Calculated properties

We ran r2SCAN+rVV10 on r2SCAN geometries on an additional cobalt atom in the amorphous MgSiO3 matrix (in charge state -1, EF = (E_VBM + E_CBM)/2, averaged over the most favourable site per cell) (remark: not checked against measurements; a learned potential made the glass; the glass settled further in some cells) and found that its solution energy (against bulk Co) is 3.83 eV and its solution energy (against a free Co atom) is -1.06 eV. We ran binary-encounter-Bethe (BEB) theory on G0W0 levels//ωB97X-D3(BJ) on gaseous RuO2H2 (name: dihydridodioxoruthenium) (remark: not checked against measurements) and found that its total electron-impact ionization cross section at 12 eV is 0.0626 Å², its total electron-impact ionization cross section at 15 eV is 0.716 Å², its total electron-impact ionization cross section at 20 eV is 2.58 Å², its total electron-impact ionization cross section at 30 eV is 5.26 Å², its total electron-impact ionization cross section at 50 eV is 7.67 Å² and its total electron-impact ionization cross section at 70 eV is 8.43 Å². We ran optB86b-vdW on r2SCAN geometries on Be on N's site in NbN (space group P-6m2) (remark: not checked against measurements) and found that its solution energy (against bulk Be and N2) is 5.92 eV. We ran DFT (PBEsol) on HfO2 in the tetragonal P42/nmc structure with Nd replacing 6.25% of the cations, charge-balanced by vacancies on 1.56% of the O sites (εxx = εyy = -2% referred to the polar phase's (111) plane, this phase's own lowest-energy orientation, one SQS realization, Hf30Nd2O63) (remark: not checked against measurements; the tetragonal cell is distorted, and is tetragonal only on average) and found that its shortest edge of the pseudocubic cell is 5.069 Å, its middle edge of the pseudocubic cell is 5.092 Å and its longest edge of the pseudocubic cell is 5.140 Å. When an N vacancy near the interface of Si3N4 on the polar faces of Al0.25Ga0.75N (1.5 Å into the amorphous Si3N4 from interface 1, the metal face, (0001), of Al0.25Ga0.75N against Si3N4, at a site bonded to 1 Ga + 2 Si) is calculated with HISS (remark: one site in one model; the defect moves or rebonds away from this site; not converged with the cell's size; the same calculation in HSE06 missed its lab check), the effective correlation energy U (charge 0) is -0.56 eV. We ran G0W0@ωB97X-D3(BJ)//ωB97X-D3(BJ) on gaseous ZrCl3 (name: zirconium trichloride) (remark: not checked against measurements) and found that its binding energy of occupied level 1 (counted from the highest, with levels of like energy grouped) is 8.2 eV, its binding energy of occupied level 2 (counted from the highest, with levels of like energy grouped) is 12.1 eV, its binding energy of occupied level 3 (counted from the highest, with levels of like energy grouped) is 12.5 eV, its binding energy of occupied level 4 (counted from the highest, with levels of like energy grouped) is 13.3 eV, its binding energy of occupied level 5 (counted from the highest, with levels of like energy grouped) is 13.7 eV and its binding energy of occupied level 6 (counted from the highest, with levels of like energy grouped) is 24.7 eV. We ran HSE06 hybrid DFT on Ti on Hf's site next to interstitial N in monoclinic HfO2 (space group P21/c) (charge 0, spin 1/2, about C1 symmetry, nucleus: Hf with 7 O at 2.05 to 2.54 Å and 1 N at 2.45 Å, 2.45 Å from the atom with the most spin) (remark: hardly checked against measurements for such a metal; this charge is never the stable one; the isotropic part lacks core polarization) and found that its isotropic ¹⁷⁷Hf hyperfine coupling a is 4.92 MHz and its axial ¹⁷⁷Hf hyperfine coupling b (A∥ = a + 2b) is 2.27 MHz. We ran rev-vdW-DF2 on the reaction Al(acac)I* → Al(acac)* + I* on Al/Cu-terminated θ-CuAl2(101) (acac: acetylacetonate) (remark: this method missed its lab check) and found that its activation barrier from the adsorbed reactant is 0.43 eV. When Zn on Zr's site in ZrO2 (space group Pca21) is calculated with r2SCAN meta-GGA, the distance from the Zn atom to its nearest neighbour, O (charge +2) is 1.95 Å and the displacement of the Zn atom from the lattice site (charge +2) is 0.40 Å. When an In atom (bonded to 6 O at 2.12 to 2.31 Å) in a-In-Zn-O (cation ratio In:Zn = 5:1) (quenched, defect-free, sample ID 4) is calculated with r2SCAN meta-GGA (remark: such values missed their lab check, which had only other elements; a learned potential made the glass), the quadrupole coupling C_Q of ¹¹⁵In is 89 MHz and the field-gradient asymmetry η is 0.37. We ran r2SCAN+rVV10 on an O atom (bonded to H and C, and to Zn of the surface; donating an H bond to O) of intact adsorbed MeOH on fluorinated ZnO(10-10) surface of wurtzite, 11.9 F per nm² (adsorbed at an areal density of 0.75/nm²) (remark: the surface is metastable, as it has a lower form) and found that its bond length O-H is 1.00 Å, its bond length O-C is 1.44 Å, its bond length O-Zn (to the surface) is 2.02 Å, its hydrogen-bond length from H to its acceptor (donated to O) is 1.61 Å and its height above the adsorbate-free surface's top heavy atom is 0.0 Å. When the recoil ejection of Mo from the surface of monolayer of MoS2, then modified (S replaced by F: 1.4 per nm²) (kick along the outward normal to the Mo atom, which has 5 Mo-S and 1 Mo-F bonds to the surface and lies 1.58 Å below the highest atom, 1.40 nm² cell at 0 K, one trajectory after a recoil of 17.59 eV) is calculated with r2SCAN molecular dynamics, the magnetic moment within the Mo's atomic spheres (at 9.12 fs) is 0.00 μB, the magnetic moment within the Mo's atomic spheres (at 20.53 fs) is 1.62 μB, the magnetic moment within the Mo's atomic spheres (at 34.86 fs) is 2.78 μB, the magnetic moment within the Mo's atomic spheres (at 47.66 fs) is 3.34 μB, the magnetic moment within the Mo's atomic spheres (at 63.47 fs) is 3.57 μB and the magnetic moment within the Mo's atomic spheres (at 77.3 fs) is 3.55 μB. We ran DD-PBE0 on HSE06 geometries on Cl on O's site next to Zr on Al's site in alpha-Al2O3 (space group R-3c) (charge 0, spin 1, about C1 symmetry, nucleus: O with 3 Al at 1.82 to 1.95 Å and 1 Zr at 2.31 Å, 2.31 Å from the atom with the most spin) (remark: the ground state is unsure) and found that its isotropic ¹⁷O hyperfine coupling a is -8.34 MHz, its axial ¹⁷O hyperfine coupling b (A∥ = a + 2b) is -1.48 MHz and its net spin on the atom (in its Voronoi cell) is 0.040 electrons. We ran PBEsol on HSE06 geometries on the Ga_Hf-F_O associate in ordered Hf0.5Zr0.5O2 (space group Pc) (polar orthorhombic phase, Hf and Zr in alternate (001) planes, charge +1, spin 1/2, on the O site with 2 Hf and 1 Zr at a mean 2.11 Å, about C1 symmetry, nucleus: O with 1 Ga at 2.02 Å, 1 Zr at 2.37 Å and 1 Hf at 2.40 Å, with the most spin) (remark: a lower, rearranged state exists) and found that its isotropic ¹⁷O hyperfine coupling a is -27.7 MHz, its axial ¹⁷O hyperfine coupling b (A∥ = a + 2b) is -91.6 MHz, its quadrupole coupling eQVzz/h of ¹⁷O is -8.14 MHz and its net spin on the atom (in its Voronoi cell) is 0.626 electrons. When the surface reaction SiHI2_ad → SiI2_ad + H_ad on Si-terminated Mo3Si(110) in the presence of 14.8 coadsorbed N per nm² (1.35 nm² surface supercell) is calculated with r2SCAN+rVV10//rev-vdW-DF2 (remark: not checked against measurements; the surface itself rearranges; the layer rearranges into a lower form than its reference; the layer has a lower arrangement that the search missed; may include a further rebuilding of the surface; the products may have a lower form, or attract), the reaction energy (each species adsorbed separately) is 0.56 eV. When the band of the antisymmetric Hf-Cl stretch of Cl bonded to Hf and Rh (one mode per cell) at the reacting site after the step HfCl4 → HfCl3* + Cl* on Rh(111) with no preadsorbed species (1.0 nm² supercell) is calculated with DFT (PBEsol) (remark: such values missed their lab check in r2SCAN+rVV10; the product may have lower forms), the harmonic wavenumber is 319 cm-1.